compound; case; functional; remark; ¹⁷O quadrupolar coupling constant C_Q [MHz]
amorphous InGaZnO4; "O atom (bonded to 1 In, 1 Ga and 1 Zn; 3.11 Å from the defect) at an O vacancy holding one H (charge +1; as H on metal; the missing O was bonded to 3 In and 1 Zn; nearest metals Zn at 1.8 Å, In at 2.2 Å, In at 2.3 Å, In at 2.5 Å and Zn at 3.0 Å)"; HSE06 on r²SCAN geometries; "such values missed their lab check; a learned potential made the glass"; 4.12